First-principles data

According to r²SCAN, a near-interface Si DB (three O back bonds) in nitrided SiO$_{2}$ on Si(001) (5.8 Å into the amorphous SiO2 from interface 1, total charge 0, reaction: Si-H → bare Si + H on a nearby anion) (remark: one path at one site in one model; the same calculation in HSE06 missed its lab check) has an E$_{a}$ (forward) of 3.63 eV, a reverse activation energy of 1.03 eV and an energy change of the reaction (products minus reactants) of 2.60 eV.

At the r2SCAN+rVV10 level, one H2 molecule in SiO$_{2}$ glass with six Si atoms per OH group (represented by Si$_{36}$O$_{75}$H$_{6}$) (at the minimum-energy site of one simulation cell, centre 2.91 Å from the closest atom of the guest-free glass, closest contact H···H = 2.71 Å) (remark: not checked against measurements; the glass is a bond-switching model) shows a solution energy (relative to the free gas, negative if bound) of -0.13 eV and a zero-point vibrational energy (ZPVE) correction to the solution energy of 0.05 eV.

At the ωB97M-V//r2SCAN+rVV10 level, the reaction Si-H* + SiMe3(NMe2) → Si-SiMe3* + HNMe2 (ligand exchange on a hydrogen-ended surface) on H-terminated Si(110) with one H per top-layer Si atom (1.25 nm² surface cell) (remark: not checked against measurements) shows a reactant adsorption energy (negative if bound) of -0.50 eV, an energy change on going from the separated reactants to the separated products of 0.37 eV, a reaction energy ΔE, separated reactants → adsorbed products (before desorption) of 0.01 eV and an energy required to desorb the gaseous product of 0.36 eV.

At the optB88-vdW//rev-vdW-DF2 level, the reaction MoCp(CO)2(NO)* → Mo(cyclo[CCHCHCHCH])(CO)2(NO)* + H* on Mo(110) precovered with 1.1 (Cp) per nm² (surface cell area 1.75 nm²) (remark: the same calculation in rev-vdW-DF2 missed its lab check on clean surfaces' barriers; it may split as it lands; the barrier may be too high, as the path starts above the reactants' lowest state) shows an E$_{TS}$ − E$_{IS}$, with the adsorbed reactant as initial state of 2.25 eV.

According to transition-state theory on rev-vdW-DF2//r2SCAN+rVV10, the reaction HfCpCl3 → Hf(C5H5)Cl2* + Cl* (HfCpCl3 = trichloro(cyclopentadienyl)hafnium) at a full inhibitor layer of bis(dimethylamino)dimethylsilane (bound by SiMe2(NMe2)2 → SiC6H17N2* + ½ H2; 1.9 per nm²), less one molecule per cell, on bare ruthenium(0001) (surface cell area 1.57 nm², p = 10 Pa) (remark: not checked against measurements; with estimated vibrations) has an activation energy of the reaction from the adsorbed state, from the local Arrhenius slope at 250 °C of 0.24 eV, a log10 of the forward rate constant from the adsorbed state (s⁻¹) at 250 °C of 10.8, a log10 k$_{r}$ (reverse reaction, k$_{r}$ in s⁻¹) at 250 °C of 9.7 and a log10 of the gross forward rate per site in s⁻¹ at 250 °C, not corrected for the reverse reaction of 4.1.

According to r²SCAN, C on O's site next to C on O's site in monoclinic ZrO2 in P21/c (charge +4, at a 3-fold site of O, C1 symmetry) has a C–C bond length at the defect of 1.338 Å and a total spin moment m$_{spin}$ of 0 μ_B.

At the PBEsol + Boltzmann transport with a constant mean free path level, Zr$_{3}$O in R-3c (r2SCAN-relaxed structure) (remark: not checked against measurements) shows a transverse ordinary magnetoresistance Δρ/ρ$_{0}$ (three-axis mean, B × mean free path = 100 T·nm) of 2.9 %, a transverse ordinary magnetoresistance Δρ/ρ$_{0}$ (three-axis mean, B × mean free path = 1000 T·nm) of 75 %, a longitudinal orbital MR ratio [ρ(B) − ρ(0)]/ρ(0) at Bℓ = 100 T nm, three-axis mean of 1.1 % and a longitudinal orbital MR ratio [ρ(B) − ρ(0)]/ρ(0) at Bℓ = 1000 T nm, three-axis mean of 15 %.

According to HSE06-D3(BJ)//r2SCAN+rVV10 with a ωB97M-V cluster correction, the etch step (*O)2Si(CH3)2 + HF(g) + NH3(g) → (*O)2SiF(CH3) + CH4(g) + NH3(g) (HF replacing CH3, with NH3 as the proton's relay) on a-SiO$_{2}$ with 4.1 Si-CH$_{3}$ groups/nm² (at the Si atom initially bonded to two O (1.64, 1.65 Å) and two C (1.84, 1.85 Å), 1.84 Å bond cleaved, 1.45 nm² surface cell) (remark: not checked against measurements; may include the release of crowding strain; one patch of a glass that a learned potential made; one site of one small amorphous model) has a ΣE(isolated products) − ΣE(isolated reactants) of -1.91 eV and an energy of the adsorbed products relative to the separated reactants of -2.33 eV.